Calculated properties

Cd4Zn2Se5Te (space group P3m1) by r2SCAN → calculated widest band gap in the vicinity of the Fermi level 0.347 eV, calculated E_gap (HOMO-LUMO) 0.347 eV
ordered Hf₀.₂₅Zr₀.₅Ti₀.₂₅S₂ (space group P1) by DD-r²SCANH → calculated widest band gap in the vicinity of the Fermi level 1.328 eV, calculated E_gap (HOMO-LUMO) 1.328 eV
IrBiSe (space group P2₁3), Te substitutional on Bi (TeBi), 1 out of 8 by HSE06 → calculated widest band gap in the vicinity of the Fermi level 0.997 eV, calculated E_gap (HOMO-LUMO) 0.000 eV
ferroelectric LiNbO3 (space group R3c) by DD-RSH-CAM → calculated widest band gap in the vicinity of the Fermi level 5.933 eV, calculated E_gap (HOMO-LUMO) 5.933 eV; vs experiment: band gap = 4.2 eV (trigonal, single crystal)